Relaxed structures from a DFT study of S on P's site at the perfect screw dislocation in InP (F-43m)

They can include metastable forms and reference structures, such as a clean host or a free molecule. Learned potentials proposed many of the starting structures, and made any amorphous part.

The defect in the dipole's cell (In288P287S, charge +1), relaxed in r2SCAN:
576
Lattice="22.1075 -20.4519 2.0873 21.4886 20.4519 -2.0897 0 0 16.707" pbc="T T T"
In 31.32 10.644 -1.022
P 14.399 9.719 -0.796
P 28.896 9.848 -0.795
In 14.392 7.16 -0.704
P 26.492 6.43 -0.603
P 21.649 9.805 -0.569
In 16.803 10.591 -0.641
In 24.059 10.677 -0.612
P 16.802 13.154 -0.61
In 26.463 14.109 -0.637
P 19.251 6.376 -0.544
In 21.658 7.247 -0.522
P 24.051 13.235 -0.54
In 19.211 14.019 -0.512
In 19.281 3.823 -0.383
P 19.188 16.575 -0.347
In 21.59 17.461 -0.327
In 42.372 0.42 0.022
P 21.489 20.006 -0.028
In 6.022 0.497 0.107
In 31.269 0.56 0.207
P 26.753 -3.8 0.411
In 14.7 -3.074 0.412
P 5.915 3.036 0.416
In 29.162 -2.922 0.513
In 37.416 3.761 0.46
P 35.006 2.86 0.646
P 12.348 -4.047 0.738
In 8.326 3.847 0.679
In 12.285 -6.564 0.819
P 8.328 6.414 0.783
P 31.628 -7.22 0.862
In 32.549 7.234 0.924
P 10.748 9.774 1.019
P 32.552 9.794 1.031
In 10.746 7.207 1.132
P 9.838 -7.249 1.185
In 34.024 -6.385 1.24
P 33.988 -3.786 1.344
In 30.116 3.968 1.327
P 30.114 6.498 1.254
In 13.171 10.579 1.251
In 27.693 10.702 1.326
P 13.231 2.889 1.379
P 15.616 6.337 1.42
P 27.697 13.265 1.415
P 11.15 -0.614 1.521
In 18.025 7.203 1.528
In 25.281 7.282 1.49
P 18.018 9.763 1.463
P 25.28 9.84 1.464
In 20.428 10.631 1.52
In 15.579 13.996 1.467
P 4.944 -3.784 1.644
In 36.421 -3.042 1.639
In 7.343 -2.877 1.564
P 27.74 3.018 1.63
In 15.628 3.777 1.582
P 22.875 6.406 1.573
P 20.417 13.189 1.575
In 22.825 14.062 1.567
P 20.495 2.967 1.736
In 22.894 3.85 1.729
P 22.791 16.616 1.745
P 36.266 -0.492 1.97
In 13.459 0.381 2.003
In 27.706 0.457 1.974
P 18.203 -0.466 2.111
P 25.337 -0.417 2.061
In 20.594 0.422 2.06
In 38.702 0.402 2.097
In 2.382 0.457 2.08
P 7.235 -0.356 2.173
P 20.802 -17.487 2.404
In 23.208 -16.598 2.411
P 23.101 -3.836 2.39
In 18.283 -3.015 2.385
In 25.5 -2.952 2.446
P 15.885 -3.893 2.526
P 38.651 2.932 2.508
In 4.718 3.877 2.521
P 23.179 -14.045 2.564
In 18.331 -13.256 2.606
In 25.589 -13.176 2.644
In 20.736 -9.823 2.613
P 20.727 -7.266 2.558
In 23.133 -6.39 2.567
P 15.918 -14.132 2.71
P 18.327 -10.699 2.667
P 25.587 -10.615 2.671
P 28.002 -7.181 2.723
In 15.894 -6.447 2.665
P 30.46 -3.76 2.711
In 11.038 -3.019 2.698
In 27.995 -9.741 2.815
P 9.552 3.123 2.839
In 13.486 -9.854 2.886
P 13.49 -7.302 2.922
In 30.422 -6.336 2.909
In 33.772 3.79 2.859
P 33.782 6.351 2.957
In 9.484 0.588 3.089
In 31.276 0.593 3.165
In 31.33 10.672 3.158
P 35.284 -7.314 3.302
In 8.628 -6.331 3.318
P 11.983 6.344 3.271
P 31.343 3.126 3.391
In 11.988 3.772 3.392
In 28.902 7.297 3.388
P 14.382 9.758 3.385
P 28.908 9.854 3.393
P 8.664 -3.757 3.516
In 32.826 -3.027 3.533
In 14.393 7.193 3.476
In 16.797 10.602 3.537
In 26.46 14.098 3.533
P 19.243 6.358 3.633
P 26.496 6.439 3.574
P 21.646 9.795 3.606
In 24.055 10.667 3.565
P 16.79 13.164 3.567
P 24.05 13.225 3.634
P 37.68 -3.896 3.691
P 16.854 2.919 3.719
In 26.516 3.884 3.703
In 21.65 7.237 3.653
In 19.199 14.031 3.667
In 40.08 -3.018 3.835
In 3.705 -2.949 3.778
P 24.118 3.005 3.83
In 19.261 3.8 3.797
P 19.168 16.589 3.832
In 21.571 17.472 3.857
P 39.998 -0.469 4.112
P 29.031 -0.36 4.053
In 16.896 0.382 4.136
In 24.186 0.46 4.141
P 14.457 -0.488 4.249
P 3.53 -0.416 4.161
P 21.811 -0.441 4.16
In 35.254 0.391 4.228
In 42.393 0.424 4.163
In 5.905 0.456 4.247
P 21.462 20.019 4.163
P 24.423 -17.451 4.48
In 19.577 -16.642 4.517
P 19.499 -3.872 4.481
In 21.896 -2.987 4.46
In 19.521 -6.425 4.644
P 26.739 -3.785 4.583
In 14.635 -3.033 4.587
P 5.941 3.018 4.594
P 19.552 -14.088 4.678
P 26.8 -14.021 4.738
In 21.962 -13.208 4.659
P 21.955 -10.651 4.704
In 24.365 -9.778 4.746
P 17.117 -7.301 4.738
P 24.358 -7.219 4.675
In 29.134 -2.882 4.662
P 32.953 -0.618 4.706
In 37.428 3.788 4.651
In 14.712 -13.276 4.839
In 17.121 -9.854 4.77
In 26.767 -6.345 4.777
In 29.209 -13.172 4.925
P 14.715 -10.725 4.928
P 29.206 -10.616 4.919
P 12.194 -3.777 4.888
P 35.032 2.894 4.854
In 8.325 3.962 4.9
P 31.633 -7.253 5.04
In 12.231 -6.37 4.989
P 8.314 6.495 4.974
In 32.541 7.22 5.096
In 31.627 -9.814 5.154
P 10.751 9.788 5.199
P 32.548 9.782 5.202
In 10.753 7.224 5.307
P 9.833 -7.214 5.367
In 34.079 -6.573 5.402
P 30.126 6.42 5.442
P 34.144 -4.053 5.484
In 13.171 10.587 5.466
In 27.681 10.703 5.501
P 13.212 2.826 5.59
In 30.117 3.857 5.553
P 15.608 6.313 5.59
P 18.018 9.755 5.633
P 25.274 9.832 5.642
P 27.678 13.257 5.596
In 7.366 -2.923 5.715
P 22.87 6.406 5.748
In 18.018 7.192 5.702
In 25.277 7.273 5.669
In 20.428 10.629 5.692
P 20.423 13.19 5.743
In 15.58 13.985 5.659
In 22.832 14.068 5.739
P 4.952 -3.8 5.813
In 36.492 -3.078 5.805
P 27.714 3.039 5.81
In 15.613 3.747 5.768
P 20.498 2.967 5.909
In 22.898 3.852 5.9
P 22.806 16.625 5.91
In 9.457 0.55 6.042
In 27.817 0.502 6.119
P 18.196 -0.479 6.207
P 36.569 -0.536 6.179
P 25.421 -0.396 6.241
In 20.578 0.419 6.198
P 7.116 -0.417 6.3
In 38.9 0.407 6.268
In 2.37 0.457 6.295
In 13.354 0.343 6.435
In 18.268 -3.023 6.543
P 20.805 -17.486 6.574
In 23.207 -16.602 6.582
P 23.116 -3.825 6.578
In 25.516 -2.934 6.634
P 23.183 -14.048 6.737
P 20.734 -7.257 6.743
In 23.142 -6.381 6.749
P 15.873 -3.908 6.657
P 38.689 2.931 6.676
In 4.715 3.877 6.672
In 18.339 -13.241 6.786
In 25.59 -13.175 6.821
P 25.582 -10.619 6.846
In 20.742 -9.813 6.795
In 15.89 -6.462 6.824
P 30.408 -3.799 6.848
P 15.929 -14.11 6.904
P 18.333 -10.686 6.852
P 27.987 -7.206 6.892
In 13.48 -9.862 7.022
In 27.994 -9.765 6.986
P 13.477 -7.306 7.018
P 32.95 -0.617 6.968
P 9.54 2.985 6.968
In 33.737 3.785 7.044
In 30.4 -6.36 7.069
In 11.043 -3.128 7.13
P 33.769 6.349 7.138
In 31.322 10.643 7.336
In 32.832 -3.135 7.441
P 11.968 6.338 7.443
In 8.607 -6.352 7.511
In 11.939 3.771 7.544
In 28.893 7.298 7.535
P 35.276 -7.306 7.556
P 11.149 -0.613 7.612
P 31.342 2.993 7.614
In 14.392 7.159 7.65
P 14.399 9.717 7.558
P 28.897 9.848 7.56
P 8.613 -3.794 7.73
In 16.806 10.584 7.715
In 24.059 10.677 7.741
P 16.808 13.144 7.743
In 26.463 14.109 7.716
P 19.252 6.376 7.81
P 26.493 6.43 7.752
In 21.658 7.247 7.831
P 21.65 9.805 7.783
P 24.052 13.236 7.813
In 19.212 14.018 7.841
P 37.674 -3.909 7.909
In 3.721 -2.936 7.945
P 16.886 2.933 7.9
In 26.509 3.875 7.91
In 40.069 -3.024 8.029
P 24.108 3.003 8.008
In 19.281 3.823 7.971
P 19.191 16.576 8.001
In 21.59 17.462 8.027
In 35.149 0.352 8.14
P 3.615 -0.397 8.341
P 21.774 -0.434 8.326
P 28.92 -0.413 8.28
In 17.101 0.405 8.308
In 24.167 0.456 8.286
P 21.487 20.008 8.334
P 14.77 -0.534 8.4
P 39.997 -0.479 8.368
In 42.38 0.423 8.377
In 6.019 0.498 8.462
In 31.255 0.556 8.523
In 21.878 -2.98 8.631
P 24.418 -17.446 8.658
In 19.597 -16.626 8.693
P 19.478 -3.863 8.654
In 21.972 -13.204 8.833
In 19.508 -6.419 8.82
P 26.751 -3.8 8.765
In 14.7 -3.074 8.766
P 5.915 3.037 8.77
In 37.414 3.757 8.797
P 19.565 -14.077 8.853
P 26.805 -14.017 8.915
P 21.961 -10.65 8.881
In 17.107 -9.847 8.949
In 24.369 -9.78 8.925
P 17.1 -7.289 8.917
P 24.361 -7.223 8.854
In 29.159 -2.921 8.859
In 14.696 -13.254 9.017
In 26.77 -6.355 8.953
P 35.015 2.826 8.991
In 8.326 3.847 9.033
In 29.207 -13.148 9.135
P 14.689 -10.693 9.106
P 29.212 -10.592 9.108
P 12.348 -4.047 9.092
P 8.328 6.415 9.137
P 31.629 -7.22 9.213
In 12.286 -6.564 9.173
In 31.639 -9.791 9.335
In 32.555 7.225 9.281
P 10.748 9.776 9.373
P 32.554 9.787 9.387
P 9.839 -7.25 9.539
In 10.746 7.208 9.485
In 34.026 -6.384 9.584
P 30.117 6.496 9.61
In 13.172 10.58 9.603
P 33.991 -3.785 9.681
P 13.23 2.889 9.732
In 30.124 3.966 9.686
In 27.693 10.702 9.68
P 15.616 6.336 9.774
In 25.281 7.282 9.844
P 18.02 9.76 9.819
P 25.28 9.84 9.818
P 27.697 13.264 9.768
In 15.584 13.981 9.815
In 7.343 -2.876 9.917
P 11.149 -0.614 9.874
In 15.628 3.776 9.936
P 22.875 6.406 9.926
In 18.025 7.2 9.882
In 20.429 10.628 9.873
P 20.42 13.187 9.927
In 22.828 14.061 9.921
P 4.944 -3.784 9.997
In 36.425 -3.043 9.968
P 27.744 3.019 9.987
P 20.496 2.967 10.09
In 22.894 3.85 10.083
P 22.793 16.615 10.097
P 36.274 -0.494 10.332
In 27.707 0.458 10.335
P 25.338 -0.416 10.418
In 13.459 0.381 10.356
In 20.594 0.422 10.414
In 38.705 0.399 10.427
In 2.381 0.458 10.44
P 18.203 -0.466 10.465
P 7.235 -0.356 10.527
P 23.101 -3.835 10.744
In 18.283 -3.015 10.739
P 20.811 -17.483 10.755
In 23.213 -16.594 10.764
In 25.501 -2.951 10.801
P 38.657 2.93 10.849
P 23.183 -14.041 10.917
P 20.727 -7.265 10.912
In 23.133 -6.389 10.921
P 15.885 -3.893 10.88
In 4.719 3.878 10.876
In 18.332 -13.256 10.957
In 25.592 -13.173 10.997
P 18.327 -10.698 11.021
P 25.589 -10.613 11.025
In 20.736 -9.822 10.967
In 15.894 -6.447 11.019
P 15.92 -14.135 11.063
P 28.003 -7.179 11.076
P 30.456 -3.759 11.062
In 11.038 -3.019 11.051
In 13.486 -9.855 11.24
In 27.997 -9.74 11.168
P 9.552 3.124 11.193
In 33.788 3.761 11.195
P 13.49 -7.302 11.276
In 30.424 -6.336 11.26
P 33.79 6.329 11.313
In 9.484 0.588 11.442
In 31.285 0.585 11.48
In 31.33 10.67 11.51
P 11.983 6.345 11.625
P 35.284 -7.31 11.653
In 8.628 -6.331 11.672
P 31.355 3.116 11.745
In 11.988 3.773 11.746
In 28.902 7.296 11.741
P 14.382 9.76 11.738
P 28.908 9.853 11.747
In 14.393 7.194 11.829
P 8.664 -3.757 11.87
In 32.826 -3.032 11.858
P 26.496 6.439 11.927
In 16.797 10.6 11.892
In 24.056 10.667 11.919
P 16.791 13.165 11.922
In 26.461 14.098 11.886
P 37.695 -3.9 12.02
P 19.243 6.358 11.988
In 21.65 7.236 12.006
P 21.647 9.794 11.959
P 24.052 13.224 11.988
In 19.204 14.023 12.02
In 3.707 -2.95 12.131
P 16.853 2.918 12.072
In 26.516 3.884 12.056
In 40.097 -3.027 12.188
P 24.118 3.005 12.184
In 19.261 3.799 12.151
P 19.175 16.583 12.185
In 21.579 17.47 12.21
P 29.046 -0.356 12.409
P 39.976 -0.474 12.465
P 3.532 -0.416 12.517
P 21.811 -0.441 12.515
In 16.895 0.381 12.489
In 35.219 0.404 12.522
In 42.386 0.422 12.522
In 24.187 0.46 12.497
P 21.457 20.016 12.518
P 14.457 -0.488 12.602
In 5.906 0.456 12.602
P 24.423 -17.449 12.835
P 19.499 -3.873 12.836
In 21.896 -2.987 12.814
In 19.581 -16.641 12.863
P 26.742 -3.784 12.938
In 14.634 -3.033 12.941
P 5.942 3.018 12.949
P 19.554 -14.087 13.029
In 21.964 -13.207 13.011
P 24.36 -7.218 13.029
In 19.52 -6.425 12.998
In 29.136 -2.877 13.015
In 37.438 3.79 12.981
P 26.801 -14.019 13.092
P 21.956 -10.65 13.058
In 17.12 -9.856 13.123
In 24.366 -9.777 13.099
P 17.117 -7.302 13.092
In 26.769 -6.343 13.131
P 32.961 -0.627 13.059
In 14.713 -13.279 13.186
P 12.194 -3.777 13.242
P 35.049 2.874 13.219
In 29.21 -13.17 13.279
P 14.715 -10.728 13.282
P 29.208 -10.613 13.273
In 12.231 -6.37 13.342
In 8.326 3.963 13.254
P 8.315 6.497 13.328
P 31.635 -7.248 13.394
In 32.541 7.215 13.441
In 31.629 -9.812 13.508
P 10.751 9.79 13.553
P 32.548 9.778 13.553
P 9.833 -7.215 13.72
In 10.754 7.225 13.661
In 34.082 -6.578 13.756
P 34.125 -4.046 13.837
P 30.127 6.416 13.794
In 13.172 10.589 13.82
P 13.213 2.826 13.943
In 30.119 3.852 13.899
P 15.608 6.314 13.943
In 27.68 10.703 13.853
P 27.678 13.257 13.949
In 25.275 7.274 14.022
P 18.018 9.756 13.988
P 25.274 9.832 13.996
In 20.428 10.627 14.046
In 15.578 13.989 14.012
In 36.5 -3.187 14.137
In 7.367 -2.923 14.068
In 15.613 3.747 14.122
P 22.87 6.406 14.102
In 18.017 7.193 14.056
P 20.424 13.188 14.098
In 22.834 14.066 14.092
P 4.953 -3.8 14.166
P 27.715 3.038 14.162
P 20.497 2.966 14.262
In 22.896 3.853 14.253
P 22.808 16.623 14.264
In 9.459 0.55 14.394
S 36.553 -0.555 14.531
In 27.827 0.501 14.474
P 18.196 -0.479 14.56
P 25.427 -0.395 14.596
In 20.577 0.419 14.551
In 38.943 0.423 14.622
In 2.369 0.456 14.649
P 7.119 -0.417 14.653
In 13.354 0.343 14.789
P 20.8 -17.488 14.927
In 23.205 -16.604 14.936
P 23.118 -3.825 14.932
In 18.268 -3.023 14.896
P 15.872 -3.909 15.011
In 25.517 -2.933 14.988
P 38.667 2.926 15.027
In 4.714 3.876 15.026
P 23.181 -14.05 15.091
In 18.34 -13.244 15.136
In 20.742 -9.815 15.148
P 20.734 -7.258 15.096
In 23.142 -6.381 15.103
In 25.59 -13.175 15.175
P 18.332 -10.688 15.206
P 25.582 -10.618 15.2
P 27.99 -7.203 15.246
In 15.89 -6.462 15.177
P 30.415 -3.793 15.205
P 15.929 -14.113 15.255
In 27.995 -9.764 15.34
P 32.963 -0.616 15.323
P 9.541 2.985 15.322
In 13.479 -9.863 15.374
P 13.477 -7.307 15.371
In 30.403 -6.357 15.426
In 33.721 3.794 15.401
In 11.043 -3.128 15.483
P 33.768 6.353 15.487
In 32.836 -3.14 15.819
P 11.969 6.338 15.796
P 35.274 -7.301 15.913
In 8.606 -6.352 15.863
In 11.94 3.771 15.898
In 28.892 7.298 15.885
P 11.149 -0.613 15.966
P 31.336 2.986 15.965
P 8.613 -3.794 16.084
P 37.671 -3.888 16.268
In 3.723 -2.937 16.299
P 16.886 2.933 16.253
In 26.506 3.875 16.26
In 40.082 -3.032 16.381
P 24.106 3.003 16.36
P 28.937 -0.413 16.633
In 35.051 0.374 16.585
In 24.167 0.455 16.637
P 39.974 -0.489 16.727
P 3.618 -0.399 16.691
P 21.773 -0.434 16.679
In 17.101 0.405 16.661
P 14.77 -0.534 16.754
P 24.415 -17.448 17.012
In 19.593 -16.635 17.047
P 19.477 -3.864 17.007
In 21.878 -2.98 16.984
P 19.557 -14.086 17.207
In 21.968 -13.21 17.186
P 21.958 -10.655 17.234
P 24.361 -7.225 17.208
In 19.508 -6.419 17.173
P 26.803 -14.018 17.269
In 17.106 -9.848 17.302
In 24.367 -9.782 17.278
P 17.099 -7.29 17.27
In 26.77 -6.356 17.307
In 14.697 -13.255 17.369
In 29.206 -13.148 17.489
P 14.689 -10.694 17.459
P 29.212 -10.593 17.462
In 31.638 -9.792 17.69
